DFT results

## In₃Al₂NSb₄ (space group Imm2, no. 44)
HSE06 results
computed bandgap: 0.00 eV

## Mg3HgS2Te2 (space group P3m1)
optB88-vdW results
CBM effective mass: 0.12 m0

## Co₂Ge₂STe₃ (space group R3m, no. 160), on the lattice of Sn2Ge2STe3
HSE06 results
computed bandgap: 0.00 eV

## LiNbRhGa (space group F-43m, no. 216)
PBEsol results
lowest Γ-point phonon frequency excluding acoustic modes (imaginary reported as negative): 192.5 cm^-1
birefringence n_∥ − n_⊥ relative to the optic axis: 0.000